First-principles data

Formula	Space group	Case	Theory	Result
Mn4C	Pm-3m	neutral Mn vacancy (12-fold site), 40-atom cell	HSE	N(E) within ~0.4 eV of EF 0.485 states/eV per atom; degree of spin polarisation around EF -50.13 %; total magnetic moment per cell 115.8 μB; maximum local spin moment 4.260 μB
tetragonal HfPdCu	P4/nmm	-	HSE12s	N(E) within ~0.4 eV of EF 0.273 states/eV per atom
tetragonal Ca₄PdAg	P4/mmm	neutral vacant palladium site (Vac_{Pd}), simulation box of 24 atoms	MVS	N(E) within ~0.4 eV of EF 0.603 states/eV per atom
monoclinic Lu₂Cu₂O₅	C2/m	-	N12	N(E) within ~0.4 eV of EF 0.241 states/eV per atom
cubic Sc₂AgGa	Fm-3m	neutral carbon in an interstitial position (Cᵢ), simulation box of 32 atoms	r²SCAN	N(E) within ~0.4 eV of EF 0.637 states/eV per atom
rhombohedral Nb₂V₃Fe	R-3m	zinc replacing iron (Zn_{Fe}), 1-in-4 replacement	SCAN+rVV10	N(E) within ~0.4 eV of EF 0.935 states/eV per atom
monoclinic Ti₃MoNi₄Si₄	Pm	neutral vacant titanium site (Vac_{Ti}) (site 2 of 3), simulation box of 24 atoms	GGA-PBEsol	N(E) within ~0.4 eV of EF 0.581 states/eV per atom
PdAl	P213	As substituting for Pd, 1 in 16	rVV10	N(E) within ~0.4 eV of EF 0.228 states/eV per atom
rhombohedral TiIr₃O₈	R-3	chlorine replacing oxygen (Cl_{O}) (next to 3 Ir), 1-in-16 replacement	MVS	N(E) within ~0.4 eV of EF 0.489 states/eV per atom
hexagonal Mg₂Ga	P-62c	tin replacing magnesium (Sn_{Mg}) (13-fold site), 8.33% Sn substitution	MN15-L	N(E) within ~0.4 eV of EF 0.309 states/eV per atom
hexagonal Y₁₀Ga₃Bi₃	P-62m	scandium replacing yttrium (Sc_{Y}) (next to 3 Bi, 2 Ga and 10 Y), 1-in-20 replacement	r2SCAN+SOC	N(E) within ~0.4 eV of EF 0.632 states/eV per atom
hexagonal Ta₄Co₃	P6/mmm	neutral boron in an interstitial position (Bᵢ), simulation box of 28 atoms	GGA-PBEsol	N(E) within ~0.4 eV of EF 0.922 states/eV per atom